DFT results

crystal; space group; case; theory; remark; result
copper substituted on the Al sublattice at the symmetric (101)[010] tilt grain boundary in θ-CuAl2; -; solute coverage of 4.34 nm⁻²; r²SCAN + Landauer transport; "this method missed its lab check on pure metals' clean boundaries; a lower structure of the clean boundary exists; may not be converged"; "solute contribution to the specific grain boundary resistance -0.066 fΩ m²; area-specific resistance 0.602 fΩ m²; mean probability of electron backscattering at the interface 37.0 %; specific Landauer conductance (per unit area) 0.6151 ×10¹⁵ S/m²"
pristine Cu(111); -; "reaction RuO4 → RuO4* (between the inhibitors) at a full inhibitor layer of 1-hexyne (bound by BuCCH → C6H9* + ½ H2; 6.1 per nm²), cell footprint 1.48 nm²"; r²SCAN+rVV10; "not checked against measurements; the inhibitors move aside, over an unknown barrier; the top may be a constrained point on the way into the layer"; transition-state energy referenced to the reactants at infinite separation -0.05 eV
amorphous Al2O3 bearing 7.2 fluorine atoms per square nanometer; -; "C atom (bonded to 3 H and Al; one of 2 alike) of intact adsorbed AlMe3, adsorbate coverage of 0.90 per nm²"; PBEsol ΔSCF on r²SCAN+rVV10 geometries; "not checked against measurements; one small patch, and a learned potential made the glass; the surface is metastable, as it has a lower form; partly dissociated, with a bond stretched by over 18%; at best metastable, as a reacted form is lower; a bond of the surface opens"; C 1s binding energy shift relative to C bonded to 3 H and Al in gas-phase trimethylaluminum 0.28 eV
amorphous Si3N4 with 4.3 NH2 and 4.3 NH per nm²; -; "reaction [CHO2]* + Ru(tmm)(CO)3 → [CHO2]Ru(tmm)(CO)2* + CO (Ru(tmm)(CO)3 = tricarbonyl(trimethylenemethane)ruthenium) at a full inhibitor layer of HCOOH (bound by HCOOH + NH2* → CHO2* + NH3; 4.3 per nm²), 1.16 nm² cell"; r²SCAN+rVV10; "not checked against measurements; its edge-sharing tetrahedra may be unusually reactive; one patch of a glass that a learned potential made; the slab has a lower form"; "ΔE_rxn (separated reactants → adsorbed products) 0.68 eV; overall reaction energy, separated reactants to separated products 0.91 eV"
amorphous indium gallium zinc oxide with an atomic ratio of In:Ga:Zn = 1:3:6; -; "Zn atom (bonded to 4 O; 2.75 Å from the defect) at interstitial H (charge -1; as a hydroxyl; nearest metals Zn at 2.4 Å, Zn at 2.4 Å, In at 2.6 Å, Zn at 2.7 Å and Zn at 2.7 Å)"; HSE06 on r²SCAN geometries; "such values missed their lab check; a learned potential made the glass; metals trap two of the electrons, and in HSE06 such forms are almost never as stable as charge +1"; nuclear quadrupole coupling constant C_Q of ⁶⁷Zn 25.6 MHz
amorphous In-Ga-Zn oxide (In:Ga:Zn = 3:1:1); -; "Zn atom (bonded to 4 O; to 5 O without the defect; 3.68 Å from the defect) at interstitial H (charge -1; as H on metal; nearest metals In at 1.8 Å, In at 2.2 Å, Ga at 2.9 Å, In at 3.0 Å and Zn at 3.7 Å)"; LAK on r²SCAN geometries; "such values missed their lab check; a learned potential made the glass; usually not the lowest form at this charge; includes a lasting rearrangement of the glass"; nuclear quadrupole coupling constant C_Q of ⁶⁷Zn 49.3 MHz
amorphous indium gallium zinc oxide with an atomic ratio of In:Ga:Zn = 5:1:3; -; "In atom (bonded to 5 O; 3.78 Å from the defect) at an O vacancy (charge +2; the missing O was bonded to 3 In and 1 Zn; nearest metals In at 2.3 Å, In at 2.3 Å, Zn at 2.6 Å, In at 2.6 Å and In at 3.7 Å)"; LAK on r²SCAN geometries; "such values missed their lab check, which had only other elements; a learned potential made the glass; the sign means little, as η is near 1"; indium-115 quadrupolar coupling C_Q 122 MHz
Cr on Mo's site beside a vacancy of S in free-standing monolayer 2H-MoS2; -; -; rev-vdW-DF2; "its spin or shape changed in this method; a lower bound, as the guest's own compounds aren't counted; not checked against measurements"; "neutral dopant formation energy in Mo-rich conditions with bcc Cr as the dopant reference 2.17 eV; neutral dopant formation energy in S-rich conditions with bcc Cr as the dopant reference 0.83 eV"
polar orthorhombic (Pca21) ZrO2 with Ca on 3.12% of the cation sites and compensating vacancies on 1.56% of the O sites; -; (111) film at -1% biaxial strain, one quasi-random Zr31CaO63 cell, uniform polarization reversal with oxygen crossing the cation planes, through Pbcm; HSE06 on r²SCAN+rVV10 geometries; not checked against measurements; energy barrier for polarization reversal 158.7 meV per formula unit
triclinic HfZrO4; P-1, triclinic; In substitutional on Hf (InHf), atomically ordered alloy; r²SCAN with HSE06 band edges + a polaron self-interaction correction; "a charge may not be stable; such peaks were too low in GaN; this method missed its lab check on levels"; photoluminescence peak energy for radiative recombination of a conduction-band electron with the defect in charge state 0 3.54 eV
solid Ga(C9H11F6N2O)(Me)2 (C9H11F6N2O has SMILES CN(C)CCN=C(C=C([O-])C(F)(F)F)C(F)(F)F); -; molecular crystal, P21/c, Z = 4 per primitive cell, hypothetical packing taken from the In analogue, ordered model of a disordered structure; PBE0-D4//rev-vdW-DF2; the same calculation in rev-vdW-DF2 missed its lab check on differences between like compounds; "sublimation energy at 0 K without ZPE 93.0 kJ/mol; molar enthalpy of sublimation at T = 298 K 86.8 kJ/mol; DFT-D4 dispersion term in the electronic sublimation energy 94.9 kJ/mol"
TaSi2(10-12) slab with one F atom substituted at the Ta site 4.2 Å below its Si-terminated surface; -; F moves off-site on relaxation; RPBE on rescaled rev-vdW-DF2 geometries; the same calculation in rev-vdW-DF2 missed its lab check on pure metals; E_sub (F from HF(g) − ½H2(g), Ta to Ta(s)) 4.60 eV
(0001)-oriented wurtzite-type GaN between Zr(0001) electrodes at zero bias; -; 8 cation planes thick, hcp Zr strained to fit the film, single domain, planes counted from the interface that the polarization points away from; r²SCAN+rVV10; "not checked against measurements; an electrode reconstructed; an interface reacted"; "average cation charge from Bader analysis in cation layer 7 1.25 e; average cation charge from Bader analysis in cation layer 8 -0.61 e"
H-terminated Si(001)-(2×1) with a subsurface P neighbour (one atom, just below the reaction site); -; reaction H* + H* → H2(g) (recombinative desorption) at neighbouring atoms of two dimers in one row (Si-H and Si-H), cell cross-section 2.36 nm² parallel to the surface; rev-vdW-DF2//r²SCAN+rVV10; not checked against measurements; "reaction energy with products at infinite separation 1.12 eV; energy change of reaction up to the adsorbed products 1.08 eV; E_des of the gaseous product 0.05 eV"
tetragonal Mg; I4/mmm, tetragonal; (101) surface orientation, in-plane transport direction orthogonal to [11-1], no grain boundaries, purely diffuse surface scattering; r²SCAN + a Boltzmann size-effect model; "not checked against measurements; in this method it relaxed into a higher symmetry; the lattice has imaginary phonons at 295 K in one or more functionals"; "electrical resistivity at T = 295 K for a square cross-section interconnect line with 5 nm width 19.0 micro-ohm cm; electrical resistivity at T = 295 K for a square cross-section interconnect line with 10 nm width 11.2 micro-ohm cm; electrical resistivity at T = 295 K for a square cross-section interconnect line with 20 nm width 7.18 micro-ohm cm"
F loss from adsorbed MoNF4 to give MoNF3* and F* on β-Mo2N(001) with Mo/N termination; -; -; optB88-vdW//rev-vdW-DF2; "the same calculation in rev-vdW-DF2 missed its lab check; the barrier may be too low, as DFT didn't follow the whole path"; Ea from the adsorbed reactant 0.27 eV
Si(100)-(2×1), with one H on each dimer atom; -; "etch step (*Si)2(*SiH)SiF + HF(g) + H2O(g) → (*Si)2SiF2 + *SiH2 + H2O(g) (HF breaking the Si-Si dimer bond, with H2O as the proton's relay; doped with P; P in place of a subsurface Si, two bonds from the site), 1.18 nm² cell"; r²SCAN+rVV10; "a state is metallic, and so sensitive to the k-mesh; for very heavy doping, and the dopant's effect is uncertain by about 0.1 eV; its k-points omit Γ, so the gap may be too wide"; calculated electronic gap of the thin product slab (surface states included, no gas-phase products present) 0.00 eV
monoclinic HfO2; -; S substitutional on O adjacent to the H interstitial (S_O–H_i), charge +1, on the O site with 3 Hf at 2.04 to 2.14 Å, atom: S with 5 Hf at 2.37 to 3.20 Å and 8 O at 2.67 to 3.02 Å, part of the defect; PBEsol ΔSCF on r²SCAN geometries; such values missed their lab check, which had only other elements; S 2p core-level binding energy shift relative to substitutional S on the O site in charge state 0 0.30 eV
surface reaction CH3N(C)CH3_ads → CH3N(C)CH2_ads + H_ads on single-crystal Rh(111); -; -; r²SCAN+rVV10//rev-vdW-DF2; "not checked against measurements; the slab's lower magnetic state isn't used"; reaction energy for separately adsorbed reactants and products 0.22 eV
wurtzite GaN doped with 41.7% Sc on the cation sites, with the dopants aligned in continuous columns along the c axis; -; Ga28Sc20N48 periodic cell, no epitaxial constraint, relaxed lattice; HSE; not checked against measurements; vL along c at constant D 7.17 km/s
cubic RuAl; Pm-3m, cubic; Al on Ru's site paired with interstitial Ru, most stable configuration found; r²SCAN + dilute-defect thermodynamics with r²SCAN vibrations; "not checked against measurements; uses lower magnetic states in which it wasn't relaxed"; "log10 ceq (per lattice site) at 400 °C, stoichiometric composition -35.9; log10 of the equilibrium defect concentration per lattice site at 400 °C with 0.2 at.% excess Al -33.9; log10 of the equilibrium defect concentration per lattice site at 400 °C with 0.2 at.% excess Ru -37.9"
the reaction Ta(NH2)I3* → Ta(NH2)I2* + I* on N-terminated ε-TaN(10-11); -; -; harmonic transition-state theory on r²SCAN+rVV10//rev-vdW-DF2; "the same calculation in rev-vdW-DF2 missed its lab check on barriers; further bonds break past the saddle"; "log10 of the rate constant of the forward reaction in s⁻¹ at 200 °C 12.0; log10 of the rate constant of the forward reaction in s⁻¹ at 300 °C 12.0; log10 of the rate constant of the forward reaction in s⁻¹ at 400 °C 12.0; base-10 logarithm of the per-site reverse rate constant in s⁻¹ at 300 °C and unit coverages 7.1"
the reaction TaI5* + Al* → TaI4* + AlI* on Al-terminated Al3Ta(110); -; -; RPBE//rev-vdW-DF2; close to its periodic image, so may depend on the cell's size; activation energy relative to the separately adsorbed reactants 0.17 eV
surface reaction BH2Cl_ads → BHCl_ads + H_ads on single-crystal Ru(0001); -; -; optB88-vdW//rev-vdW-DF2; the same calculation in rev-vdW-DF2 missed its lab check; "Ea from the adsorbed reactant 0.20 eV; ETS relative to the gas-phase reactant -2.23 eV"
silicon-doped tetragonal-phase Hf0.5Zr0.5O2 (P42/nmc), doping level 6.25% of cation sites; -; epitaxially strained to the (111) plane of the polar phase at -1% biaxial strain, in its own lowest-energy orientation, single Hf15Zr15Si2O64 SQS; r²SCAN+rVV10; "not checked against measurements; the tetragonal cell is distorted, and is tetragonal only on average"; one third of the trace of the optical dielectric tensor 4.78
elementary step AlH(CH3)2Cl* + Ti(CH3)Cl2* → Ti(CH3)2Cl2* + AlH(CH3)Cl* on Al-terminated Al3Ti(110); -; -; rev-vdW-DF2; -; "breaking Al-C bond distance at the TS 2.20 Å; dTS(C-Ti), forming bond 3.08 Å; rigid-slab imaginary frequency at the first-order saddle point, given as a positive number 113 1/cm; Bader charge on the adsorbate in the transition state (net) -2.61 e; ZPE difference between transition state and initial state -0.01 eV"
polar orthorhombic ZrO2 (space group 29) with cation-site Sr at 3.12% and compensating O vacancies on 1.56% of the O sublattice; -; epitaxially strained to the (001) plane of the polar phase at +2% biaxial strain, in its own lowest-energy orientation, single Zr31SrO63 SQS; r²SCAN+rVV10; not checked against measurements; relative energy with respect to the ferroelectric Pca2_1 film -14.5 meV per formula unit
step H2* + O* → OH* + H* on Mo(110) with a preadsorbed O coverage of 10.7 nm⁻²; -; 1.12 nm² of surface per periodic cell; optB88-vdW//rev-vdW-DF2; "the same calculation in rev-vdW-DF2 missed its lab check on clean surfaces' barriers; the layer rearranges into a lower form than its reference; the layer has a lower arrangement that the search missed; the layer rearranges into a higher form than its reference, and a lower one may exist"; activation barrier for the back reaction starting from separately adsorbed products 1.56 eV
CsCl-type LiHg; Pm-3m; r2SCAN structure; PBEsol + Boltzmann transport with a constant relaxation time; the same calculation in r2SCAN missed its lab check on Hall coefficients for a constant mean free path; ordinary RH at 295 K (low-field limit, negative if electron-like) -0.908 ×10⁻¹⁰ m³/C
gaseous CrCp⁻; -; septet, anion of: (cyclopentadienyl)chromium; ωB97X-D3(BJ); -; "Cr Hirshfeld charge -0.37 e; q_Hirshfeld(Cp) -0.63 e; Hirshfeld Nα − Nβ for the Cr atom 5.66; cyclopentadienyl ligand spin population from Hirshfeld analysis 0.34"
a-In-Ga-O (cation ratio In:Ga = 1:2); -; "O atom (bonded to 2 In and 2 Ga; 2.55 Å from the defect) at an O vacancy holding one H (charge -1; as H on metal; the missing O was bonded to 2 In and 1 Ga; nearest metals Ga at 1.5 Å, In at 2.0 Å, In at 2.4 Å, Ga at 3.0 Å and Ga at 3.4 Å)"; HSE06 on r²SCAN geometries; "such values missed their lab check; a learned potential made the glass; metals trap two of the electrons, and in HSE06 such forms are almost never as stable as charge +1"; ¹⁷O quadrupole coupling C_Q (eQV_zz/h) -2.38 MHz
P63mc 4H-SiC with 0.781% substitution of C by As (3.8×10²⁰ cm⁻³); -; periodic array of neutral dopants, site beside 4 Si (hexagonal), at the undoped r2SCAN lattice, site symmetry 3m; r²SCAN; "the same calculation in HSE06 missed its lab check; another form is close in energy, and other methods may prefer it"; Δm*_opt/m*_opt due to SOC (rigid-band undoped host, same electron count) 0.0 %